a Zn5S2Te3(100) slab (space group I-4m2, tetragonal) (film thickness 8.2 Å) was studied in HSE06, where its ionization energy equals 5.67 eV.

Within HSE06, a Ni substitutional on Co (NiCo) in LaCoPdSb2 (space group Cmme, orthorhombic) (substitution level 1/6) is found to have a density of states within about 0.4 eV of the Fermi level of 0.319 states/eV per atom.

NaAg4Cl5 (space group I4/mmm) was studied in PET-MAD-S 1.6+D3(BJ) (machine-learned potential), where its formation energy equals -0.96 eV per atom.

Within rev-vdW-DF2, ZrSn3Te8 (space group P2/m) is found to have a formation energy of -0.28 eV per atom.

Within MACE-MPA-0 (machine-learned potential), Al3AsP2 (space group Cc) is found to have a shear modulus (Hill average) of 42.50 GPa, a Young's modulus (Hill average) of 110.8 GPa, a highest zone-centre vibration of the computed cell of 409.0 cm⁻¹, an energy of mixing from AlAs and AlP in the F-43m structure of 0.351 meV/atom, a Poisson's ratio (Hill average) of 0.303 and a Vickers hardness (empirical estimate) of 6.417 GPa.

The (101) surface of TiCo5Al4 (space group P4/mmm) (5.6 Å film) was studied in r2SCAN (remark: doubtful), where its magnetic moment equals 0.44 μB per atom.

A H substitutional on N (HN) in Ti2ZnN MAX phase (substitution level 1/8) was studied in r2SCAN, where its lattice constant a equals 2.999 Å, its lattice constant c equals 13.36 Å, its mean distance from the doped site to its 6 nearest neighbours equals 2.136 Å and its change in volume per atom equals 0.098 %.

a BaScAuSe3(010) slab (space group P21/m, monoclinic) (film thickness 8.1 Å) was studied in r2SCAN+SOC, where its ionization energy equals 5.00 eV.

Within HSE12, a thin (100)-oriented layer of MgZn3O4 (roughly 11 angstroms thick) is found to have an electron affinity of 2.65 eV.

Within GAM, a MnFe5Ni6(100) slab (space group C2/m, monoclinic) (film thickness 18.2 Å) (remark: doubtful: it includes the strain energy of another functional's geometry) is found to have a surface energy of 2.13 J/m².

A neutral La vacancy in LaCuO3 (space group P21/c) (40-atom cell) was studied in PBEsol+D3, where its net spin moment of the cell equals 2.999 μB and its largest spin moment on one atom equals 0.516 μB.

Within r2SCAN+rVV10, a Pd3Ni3Ge2Si(10-10) slab (space group P-62m, hexagonal) (film thickness 16.1 Å) is found to have a work function of 4.74 eV.

A Co substitutional on Ti (CoTi) (site 1 of 2) in BaTiO3 (space group C2221, orthorhombic) (substitution level 1/6) was studied in r2SCAN+rVV10, where its net spin moment of the cell equals 4.997 μB and its largest spin moment on one atom equals 3.249 μB.

Within r2SCAN+D3(BJ), an ultrathin sheet of tungstenite (WS2) (space group P63/mmc, hexagonal) (3 ML) is found to have a hole mass (harmonic mean over directions) of 0.736 m_e.

A neutral Ag antisite on the Sc site (AgSc) in ScPdAuAg (space group I-4m2, tetragonal) (32 atoms/cell) was studied in HSE06, where its density of states within about 0.4 eV of the Fermi level equals 0.338 states/eV per atom.

An Al substitutional on Zn (AlZn) (site 3 of 5) in CdZn5S3Se3 (space group Cm, monoclinic) (substitution level 1/15) was studied in r2SCAN, where its substitution energy equals 1.14 eV.

An ultrathin sheet of Mo2SSeTe2 was studied in HSE12, where its calculated widest gap near the Fermi level equals 1.927 eV and its calculated gap between filled and empty levels equals 1.927 eV.

AgMnSe2 (space group P-3m1, trigonal) was studied in HSE12, where its magnetic moment equals 1.00 μB per atom.

In4Se3S (space group P2/m) was studied in HSE06+D3, where its calculated smallest direct gap equals 1.411 eV and its hole mass (harmonic mean over directions) equals 0.329 m_e.

Within r2SCAN+rVV10, an Y substitutional on Ba (YBa) in Ba2Au3SnSb4 (space group C222, orthorhombic) (substitution level 1/6) (remark: doubtful: it includes the strain energy of another functional's geometry) is found to have a substitution energy of 0.95 eV.

Within r2SCAN, the (110) surface of Au4Al3 (space group I4/mmm) (4.9 Å film) is found to have a surface energy of 0.66 J/m².

Within TASK, a neutral H vacancy defect (VH) (11-fold site) in Ac2SH4 (space group R-3m, rhombohedral) (49 atoms/cell) is found to have a net spin moment of the cell of 1.003 μB and a largest spin moment on one atom of 0.083 μB.

An Ir substitutional on vanadium (Ir_V) in zircon GdVO4 (substitution level 1/6) was studied in PBEsol, where its lattice constant a equals 7.197 Å, its lattice constant c equals 6.355 Å, its mean distance from the doped site to its 4 nearest neighbours equals 1.838 Å and its change in volume per atom equals 1.269 %.

The (110) surface of Ni5Ga4Al (space group P4/mmm) (4.1 Å film) was studied in r2SCAN, where its mean distance to the nearest neighbour equals 2.474 Å, its distance between the film's outermost nuclei equals 2.337 Å and its shortest distance between two atoms equals 2.435 Å.

Within r2SCAN, Zn2MnPN4 (space group Fmm2, orthorhombic) is found to have a lattice constant a of 6.325 Å, a lattice constant b of 6.327 Å and a lattice constant c of 8.540 Å.

A neutral Lu vacancy in Lu2ScAlO6 (space group C2/m) (40-atom cell) was studied in r2SCAN, where its mean outward shift of the defect site's first shell of neighbours equals 0.239 Å and its largest shift of a host atom equals 0.321 Å.

The (110) surface of Al3PAsSb (space group C2221) (11.0 Å film) was studied in PBEsol, where its surface energy equals 1.14 J/m².

Within PBEsol, BaPtZn3 (space group I4mm, tetragonal) is found to have a lattice constant a of 4.399 Å, a lattice constant c of 10.66 Å, a density of 8.506 g/cm³, a mean distance to the nearest neighbour of 2.722 Å and a shortest distance between two atoms of 2.548 Å.

Within HSE06, a Se substitutional on O (SeO) (site 2 of 3) in Sn5O6 (space group P21/c, monoclinic) (substitution level 1/24) (remark: doubtful: it includes the strain energy of another functional's geometry) is found to have a substitution energy of 2.99 eV.

a Zr3Sn(001) slab (space group Cmcm, orthorhombic) (film thickness 10.3 Å) was studied in PBEsol, where its work function equals 4.15 eV.

Within r2SCAN, a neutral Mg vacancy defect (VMg) (14-fold site) in Mg4Pd3Au (space group R-3m, rhombohedral) (32 atoms/cell) is found to have a density of states within about 0.4 eV of the Fermi level of 0.334 states/eV per atom.

Si3C2Sn (space group P3m1, trigonal) was studied in PBEsol, where its density of states within about 0.4 eV of the Fermi level equals 0.155 states/eV per atom.